Computed values

r²SCAN+rVV10 with HSE06 band edges predicts that CaF2 (111) [Fm-3m] deposited on La3TaO7 (110) [Cmcm] has a valence offset (film less substrate) of -3.56 eV and a conduction offset (film less substrate) of 1.01 eV.

r²SCAN+rVV10 with HSE06 band edges predicts that Pbcm PbO(100) on P63/mmc BaNiO3(10-10) has a valence offset (film less substrate) of 0.564 eV and a conduction offset (film less substrate) of 0.267 eV.

r²SCAN+rVV10 with HSE06 band edges predicts that MgF2 (110) [P4_2/mnm] deposited on HfO2 (100) [P4_2/nmc] has a valence offset (film less substrate) of -2.95 eV and a conduction offset (film less substrate) of 0.378 eV.

r²SCAN+rVV10 with HSE06 band edges predicts that BiF3 (010) [Pnma] deposited on GaN (100) [F-43m] has a valence offset (film less substrate) of -1.72 eV.

r²SCAN+rVV10 with HSE06 band edges predicts that CdSe (110) [F-43m] deposited on AgAlTe2 (101) [I-42d], fit 2 has a valence offset (film less substrate) of -0.688 eV and a conduction offset (film less substrate) of -1.26 eV.

r²SCAN+rVV10 with HSE06 band edges predicts that Na2S5 (110) [Pnma] deposited on BaTiO3 (110) [P4mm] has a valence offset (film less substrate) of 1.52 eV and a conduction offset (film less substrate) of 1.02 eV.

r²SCAN+rVV10 with HSE06 band edges predicts that KMgF3 (100) [Pm-3m] deposited on NdSF (001) [P4/nmm] (remark: 4f levels left out) has a valence offset (film less substrate) of -1.89 eV and a conduction offset (film less substrate) of 5.85 eV.

r²SCAN+rVV10 with HSE06 band edges predicts that F-43m CuBr(110) on F-43m GaAs(110) has a valence offset (film less substrate) of -0.602 eV and a conduction offset (film less substrate) of 0.279 eV. Measurements on the interface of GaAs with CuBr find a valence band offset of 0.85 eV (in size, photoemission) and a conduction band offset of 0.74 eV (CuBr's edge is the higher, photoemission).

r²SCAN+rVV10 with HSE06 band edges gives CaO (100) [Fm-3m] deposited on Sr4P2O (001) [I4/mmm] a valence offset (film less substrate) of -2.49 eV and a conduction offset (film less substrate) of 0.913 eV.

r²SCAN+rVV10 with HSE06 band edges predicts that MgO2H2 (0001) [P-3m1] deposited on SrMg2N2 (0001) [P-3m1] has a valence offset (film less substrate) of -3.16 eV and a conduction offset (film less substrate) of 0.437 eV.

r²SCAN+rVV10 with HSE06 band edges gives MgI2 (0001) [P-3m1] deposited on Se (10-10) [P3_121] a valence offset (film less substrate) of -1.46 eV and a conduction offset (film less substrate) of 1.10 eV.

r²SCAN+rVV10 with HSE06 band edges predicts that Li2S (111) [Fm-3m] deposited on SrAl4O7 (110) [C2/c], fit 2 has a valence offset (film less substrate) of 1.74 eV and a conduction offset (film less substrate) of 0.475 eV.